Computed values

| Formula | Case | Functional | Remark | Result |
|---|---|---|---|---|
| GaN | complex of a Mg atom occupying a Ga lattice site and a Ga vacancy, net spin 2 μB at charge 0 and 3 μB at charge -1, in a metastable form at charge 0 | HISS | may be a broken-symmetry spin state; the spin is unsure; the carrier's state changes on the way, so the curve is extrapolated; the carrier changes its orbital on the way; such barriers missed their lab check, and real ones can be far lower | Marcus barrier for electron capture in charge state 0 1.17 eV |
| monoclinic HfO2 | complex of a Mg atom occupying a Hf lattice site and interstitial H, net spin 1 μB at charge -2 and 0 μB at charge -3, in a metastable form at charge -2 | HSE06 | one charge is never the lowest (negative U); the pair isn't bound at some charges; one vibration describes it poorly; the host also self-traps holes; from an extrapolated curve; such barriers missed their lab check, and real ones can be far lower | activation barrier for capture of a hole at charge -3, Marcus model 0.06 eV |